tetragonal strontium titanate, Ru substituting for Ti, charge +1, spin 3/2, about C1 symmetry, nucleus: Ti with 6 O at 1.87 to 2.04 Å, 3.93 Å from the atom with the most spin, mean of 3 alike by DFT-HSE06 (remark: hardly checked against measurements for such a metal; some of the distortion may be the host's own) => principal ⁴⁷Ti hyperfine value (smallest in size) 0.49 MHz, principal ⁴⁷Ti hyperfine value (middle in size) 0.54 MHz, principal ⁴⁷Ti hyperfine value (largest in size) 0.56 MHz, core-polarization part of the isotropic ⁴⁷Ti hyperfine coupling 0.01 MHz
unsupported 6-cation-layer ZrO2 (110) slab cleaved from the tetragonal P42/nmc phase, HF adsorbed on both surfaces at 1 per 26 Å² each, indexed to lattice parameters 3.6, 3.6 and 5.2 Å by PBEsol on r²SCAN+rVV10 geometries (remark: not checked against measurements; the bare film is only metastable; it may have no barrier to the lower form; only metastable) => energy change from the bare film (per HF taken up, negative if favorable) -2.186 eV
a-SiO2 with OH:Si = 1:6 (Si36O75H6 cell), one Cl2 molecule by r²SCAN+rVV10 (remark: not checked against measurements; the glass is a bond-switching model; in some cells a lower path may be missing, or counted from a lower form of the glass) => barrier to permeation (highest point of the easiest path through the glass, relative to the free gas, median over 5 cells) 1.19 eV, barrier to permeation with zero-point energy (highest point of the easiest path through the glass, relative to the free gas, median over 5 cells) 1.22 eV, barrier to diffusion (highest point of the easiest path through the glass, relative to the lowest site, median over 5 cells) 1.79 eV, barrier to diffusion with zero-point energy (highest point of the easiest path through the glass, relative to the lowest site, median over 5 cells) 1.81 eV
intermediate in the insertion reaction Ga(CH3)3 + SiHCl → Ga(SiHClCH3)(CH3)2 in the gas phase, singlet, whose only reacting bonds are the old Ga-C and the new Si-C, off the path by PBE0-D3(BJ)//ωB97X-D3(BJ) (remark: not checked against measurements) => enthalpy at 298 K relative to the separated reactants -86.2 kJ/mol